{"formula": "LaHf3N4", "sg": "P63/mmc", "xc": "r2SCAN", "density [g/cm³]": 11.76, "energy above competing phases [meV/atom]": 42, "cohesive energy [eV/atom]": 7.14, "states at Fermi level [per eV per atom]": 0.30}
{"formula": "Cu2PdGa", "sg": "F-43m", "xc": "r2SCAN+rVV10", "density [g/cm³]": 9.78, "cohesive energy [eV/atom]": 4.21, "states at Fermi level [per eV per atom]": 0.313}
{"formula": "CsNaSe", "sg": "P4/nmm", "xc": "r2SCAN", "density [g/cm³]": 3.86, "energy above competing phases [meV/atom]": -46, "cohesive energy [eV/atom]": 2.75}
{"formula": "Be2PN3", "sg": "Cmc21", "xc": "r2SCAN", "density [g/cm³]": 3.23, "energy above competing phases [meV/atom]": -164, "cohesive energy [eV/atom]": 5.39}
{"formula": "Ta2VSe2S4", "sg": "Cm", "xc": "r2SCAN+rVV10", "density [g/cm³]": 6.39, "energy above competing phases [meV/atom]": 30, "cohesive energy [eV/atom]": 5.46}
{"formula": "Cs6CdSe4", "sg": "P63mc", "xc": "r2SCAN", "density [g/cm³]": 4.32, "energy above competing phases [meV/atom]": -21, "cohesive energy [eV/atom]": 2.67}
{"formula": "TbPd5Ge", "sg": "P4/mmm", "xc": "PBEsol", "density [g/cm³]": 11.05, "energy above competing phases [meV/atom]": -7, "states at Fermi level [per eV per atom]": 0.14}
{"formula": "HfSi2O6", "sg": "C2/c", "xc": "r2SCAN", "density [g/cm³]": 4.82, "energy above competing phases [meV/atom]": 53, "cohesive energy [eV/atom]": 6.89}
{"formula": "B-type Sm2O3", "xc": "r2SCAN", "density [g/cm³]": 7.74, "energy above competing phases [meV/atom]": 14, "experiment": "density = 7.43 g/cm³ (monoclinic)"}
{"formula": "CuGeAsSe", "sg": "R3m", "xc": "HSE06+D3", "density [g/cm³]": 5.75, "energy above competing phases [meV/atom]": -1}
{"formula": "ZnAl10O16", "sg": "Cm", "xc": "r2SCAN", "density [g/cm³]": 3.91, "energy above competing phases [meV/atom]": 70, "cohesive energy [eV/atom]": 6.20}
{"formula": "La2Sn5", "sg": "Cmmm", "xc": "r2SCAN", "density [g/cm³]": 7.25, "energy above competing phases [meV/atom]": -7, "cohesive energy [eV/atom]": 4.09, "states at Fermi level [per eV per atom]": 0.36}
{"formula": "GaAlP2", "sg": "P-4m2", "xc": "r2SCAN", "density [g/cm³]": 3.23, "energy above competing phases [meV/atom]": 4, "cohesive energy [eV/atom]": 3.93}
{"formula": "BaGaF5", "sg": "P212121", "xc": "r2SCAN", "density [g/cm³]": 5.14, "energy above competing phases [meV/atom]": -77, "cohesive energy [eV/atom]": 4.82}
{"formula": "Ti4N5", "sg": "C2/m", "xc": "r2SCAN", "density [g/cm³]": 4.67, "energy above competing phases [meV/atom]": 28, "cohesive energy [eV/atom]": 6.48, "states at Fermi level [per eV per atom]": 0.21}
{"formula": "SiPN3", "sg": "P21", "xc": "r2SCAN", "density [g/cm³]": 3.00, "energy above competing phases [meV/atom]": 10, "cohesive energy [eV/atom]": 5.29}
{"formula": "Ta", "sg": "P63/mmc", "case": "spin polarisation off", "xc": "r2SCAN", "density [g/cm³]": 16.19, "cohesive energy [eV/atom]": 7.87, "states at Fermi level [per eV per atom]": 0.445, "experiment": "Ta (Im-3m): cohesive energy = 780.5 kJ/mol, or 8.089 eV per atom; Ta (bcc, Im-3m): density = 16.66 g/cm³ (298 K)"}
{"formula": "Cu2HgSiTe2Se2", "sg": "C2", "xc": "r2SCAN", "density [g/cm³]": 6.34, "energy above competing phases [meV/atom]": 35, "cohesive energy [eV/atom]": 3.05}
{"formula": "Ca2Ir2Zn", "sg": "Immm", "xc": "r2SCAN", "density [g/cm³]": 8.62, "energy above competing phases [meV/atom]": 25, "cohesive energy [eV/atom]": 4.47, "states at Fermi level [per eV per atom]": 0.44}
{"formula": "Sr24V15SbO64", "sg": "R3m", "xc": "r2SCAN", "density [g/cm³]": 4.52, "energy above competing phases [meV/atom]": 10, "cohesive energy [eV/atom]": 5.93}
{"formula": "Mn12Ge5", "sg": "I4/m", "xc": "r2SCAN", "density [g/cm³]": 7.14, "energy above competing phases [meV/atom]": 71, "cohesive energy [eV/atom]": 3.52, "states at Fermi level [per eV per atom]": 0.66}
{"formula": "HfTi3N4", "sg": "Pm-3m", "xc": "r2SCAN-L", "density [g/cm³]": 7.71, "states at Fermi level [per eV per atom]": 0.44}
{"formula": "CaCd2As2", "sg": "P-3m1", "xc": "r2SCAN", "density [g/cm³]": 5.69, "energy above competing phases [meV/atom]": -86, "cohesive energy [eV/atom]": 2.74, "experiment": "density = 5.74 g/cm³ (CaAl2Si2 type, X-ray density, X-ray diffraction)"}
{"formula": "Ti2SbTe2", "sg": "R-3m", "xc": "r2SCAN+D4", "density [g/cm³]": 6.16, "energy above competing phases [meV/atom]": 72, "states at Fermi level [per eV per atom]": 0.62}
{"formula": "La2SnAs", "sg": "R-3m", "xc": "r2SCAN", "density [g/cm³]": 6.03, "energy above competing phases [meV/atom]": 114, "cohesive energy [eV/atom]": 4.76, "states at Fermi level [per eV per atom]": 0.47}
{"formula": "Ti8C4O3", "sg": "R-3m", "xc": "r2SCAN", "density [g/cm³]": 5.01, "energy above competing phases [meV/atom]": 11, "cohesive energy [eV/atom]": 6.84, "states at Fermi level [per eV per atom]": 0.37}
{"formula": "Ti2PdCu2", "sg": "Immm", "xc": "r2SCAN", "density [g/cm³]": 7.74, "energy above competing phases [meV/atom]": 76, "cohesive energy [eV/atom]": 4.51, "states at Fermi level [per eV per atom]": 0.63}
{"formula": "YCrB4", "sg": "Pbam", "xc": "r2SCAN+rVV10", "density [g/cm³]": 5.21, "energy above competing phases [meV/atom]": -114, "cohesive energy [eV/atom]": 6.27, "states at Fermi level [per eV per atom]": 0.04, "experiment": "density = 5.14 g/cm³ (YCrB4 type)"}
{"formula": "Zn3BeS4", "sg": "R3m", "xc": "r2SCAN+rVV10", "density [g/cm³]": 3.82, "energy above competing phases [meV/atom]": 35, "cohesive energy [eV/atom]": 3.65}
{"formula": "Sr4Sn11MoO16", "sg": "P1", "xc": "r2SCAN", "density [g/cm³]": 5.60, "energy above competing phases [meV/atom]": 187, "cohesive energy [eV/atom]": 4.70}
{"formula": "HfNbGe", "sg": "I4/mmm", "xc": "PBEsol", "density [g/cm³]": 10.69, "energy above competing phases [meV/atom]": 6, "states at Fermi level [per eV per atom]": 0.47}
{"formula": "Mg7TeBr12", "sg": "R-3", "xc": "r2SCAN+rVV10", "density [g/cm³]": 3.89, "energy above competing phases [meV/atom]": 56, "cohesive energy [eV/atom]": 3.24}